LaPtAuZn2 (space group P4/nmm) by DFT (PBEsol) => formation energy per atom -0.7 eV/atom
potassium barium antimonide (KBaSb) (space group P6_3/mmc) by r2SCAN meta-GGA => atomic volume 39 Å^3/atom
Pd-Ag-Zn-Hg compound Pd4Ag2ZnHg (space group Pmmm), (3,3) superlattice by MACE-MPA-0 (machine-learned potential) => incompressibility 116 GPa
thulium palladium platinum antimonide (Tm2PdPtSb2) (space group P-4m2), (1,1) superlattice by DFT (PBEsol) => formation energy per atom -1.0 eV/atom
MnFeNi4GaSi (space group P4mm), (2,2) superlattice by DFT (PBEsol) => formation energy per atom -0.3 eV/atom
strontium gold arsenide (SrAuAs) (space group P6_3/mmc) by r2SCAN meta-GGA => calculated band-gap energy 0.0 eV
Co2AsTe2, sheet, bilayer, parallel stacking, Te over Te by HSE06+D3(BJ) => density of states N(E) averaged over approximately EF ± 0.2 eV 0.160 states/eV per atom
Ag2AlGaO4 (space group P-6m2), 2 + 2 superlattice by HSE06 hybrid DFT => ρ 6.760 g cm⁻³, average nearest-neighbour interatomic distance 1.996 Å, length of lattice vector a 2.945 Å, lattice constant c 24.62 Å, mean interatomic distance between aluminum and its 6 nearest neighbouring atoms 1.942 Å, mean interatomic distance between gallium and its 6 nearest neighbouring atoms 1.982 Å